According to DFT (r2SCAN), a nitrogen substitutional on oxygen (3-fold site) in O2 Zr1 (Pca21) (site fraction 1/16) has a substitutional energy of 5.28 eV.
According to DFT (PBE), antimony at a substitutional site in C (Fd-3m) (site fraction 1/54) has a substitutional energy of 16.16 eV.
At the PET-OMat-S (machine-learned potential) level, Ga substituting for Si in Ti2SiGe (Pmmm) (1 in 8) shows a substitutional energy of 0.20 eV.
According to PBE+D3(BJ), a chlorine substitutional on selenium (site 4 of 7) in Al8 S1 Se7 (P3m1) (site fraction 1/28) has a substitutional energy of 0.49 eV.
According to PBE+D3(BJ), an iodine substitutional on selenium in Cd1 Hg1 S1 Se1 (P3m1) (site fraction 1/9) (remark: doubtful: it includes the strain energy of another functional's geometry) has a substitutional energy of 0.05 eV.
At the DFT (r2SCAN) level, a germanium substitutional on silicon (site 1 of 2) in La1 Si8 Sr3 (R32) (site fraction 1/16) shows a substitutional energy of -0.09 eV.
According to WC, a lead substitutional on indium (site 1 of 2) in In1 N3 Sc2 (Amm2) (site fraction 1/4) (remark: doubtful: it includes the strain energy of another functional's geometry) has a substitutional energy of 2.37 eV.
At the PET-OMat-S (machine-learned potential) level, an iron substitutional on copper in Cr2 Cu1 Se4 (I41/amd) (site fraction 1/4) shows a substitutional energy of 0.44 eV.
According to PET-OMat-S (machine-learned potential), a vanadium substitutional on titanium (site 1 of 3) in C2 Si1 Ti1 (P3m1) (site fraction 1/9) has a substitutional energy of 0.33 eV.
At the SevenNet-l3i5 (machine-learned potential) level, a titanium substitutional on molybdenum in Cr2 Mo1 N4 W1 (P3m1) (site fraction 1/4) shows a substitutional energy of -2.82 eV.
At the PBEsol+D3 level, Se substituting for S in S (P3121) (1 in 27) (remark: doubtful: it includes the strain energy of another functional's geometry) shows a substitutional energy of 0.25 eV.
At the DFT (PBE) level, Ti substituting for Zr (site 2 of 2) in Zr3Ta2C5 (C2/m) (1 in 9) shows a substitutional energy of 0.36 eV.